Computed values

At the optB86b-vdW level, NbO2I (space group P21/m, #11) shows an energy of formation of -2.1 eV per atom. According to r2SCAN+rVV10, Ag2InS2I (space group Cmc21, #36) has a computed least direct gap of 0.83 eV. At the DD-r2SCANH with spin-orbit coupling level, La2O2Te (space group I4/mmm) shows an excess of the least direct gap over the band gap by DD-r2SCANH of 0.18 eV. According to r2SCAN+rVV10, Lu4Nb3VO16 (space group C2) has a bulk modulus of 161 GPa.